crystal & symmetry & system & functional & result \\
\hline
trigonal ordered CaCd$_{0.5}$Zn$_{1.5}$Se$_{3}$ & P3m1 & - & LDA+SOC & CBM effective mass 0.12 m₀ \\
orthorhombic As1 Mo1 Sb1 & Cmc2$_{1}$ & - & PET-MAD-S 1.6 (machine-learned potential) & K$_{0}$ 129 GPa \\
tetragonal Pd7 V1 & I4/mmm & - & PET-OMAD-S (machine-learned potential) & Voigt–Reuss–Hill shear modulus 68.57 GPa; aggregate Young's modulus Y (VRH) 184.1 GPa; elastic stiffness coefficient c$_{11}$ 254.6 GPa; elastic stiffness coefficient c$_{12}$ 163.9 GPa; elastic stiffness coefficient c$_{13}$ 165.7 GPa; elastic stiffness coefficient c$_{33}$ 253.7 GPa \\
WSSe & R3m & +1.5% biaxial strain in the (0001) plane & BEEF-vdW & E$_{strain}$ 6.356 meV atom⁻¹; half-trace of the in-plane stress tensor (compression negative) 3.248 GPa \\